Computed values

* clean Si(100)-p(2×2) with buckled dimers, surface Si atom (bonded to 3 Si, and to Al of the adsorbate; 0.2 Å below the adsorbate-free surface's top heavy atom) beside intact adsorbed AlEt3, adsorbed at a surface density of 0.85 × 10¹⁴ per cm²: r2SCAN+rVV10 (remark: at best metastable, as a reacted form is lower) d_Si-Si 2.36 Å, r(Si_surf–Al_ads) 2.56 Å